Calculated properties

PET-OMat-S (machine-learned potential) run on As2MgNi5 (C2/m) finished: volume = 14 Å³ per atom
MACE-MPA-0 (machine-learned potential) run on AsOPTi6 (Cm) finished: volume = 14 Å³ per atom
r2SCAN meta-GGA run on Mn3NiSi4Y2 (P-4m2) finished: volume = 16 Å³ per atom
r2SCAN meta-GGA run on B8La (P6/mmm) finished: volume = 15 Å³ per atom
PET-MAD-S 1.6+D3(BJ) (machine-learned potential) run on Zn2HgS3 (P1) finished: volume = 19 Å³ per atom
PET-OMat-S (machine-learned potential) run on Ni6Rh3Ta2V (C2/m) finished: volume = 13 Å³ per atom
DFT (PBEsol) run on CoIrNb2Pb2 (P-4m2) finished: volume = 19 Å³ per atom
PET-OMat-S (machine-learned potential) run on PtSeTe (C2/m) finished: volume = 25 Å³ per atom